{"formula": "α-cristobalite SiO2(101) surface with 4.9 single silanol groups per nm²", "case": "band of the O-H stretch of OH bonded to Si (one mode per cell) at the reacting site after the step O-HfCl3* + H → O-HfCl2* + HCl (earlier: HfCl4 binds at O-H and loses Cl as HCl), A_cell = 1.6 nm²", "xc": "rev-vdW-DF2", "remark": "such values missed their lab check in r2SCAN+rVV10; the product may have lower forms", "ω_harm [cm^-1]": 3689}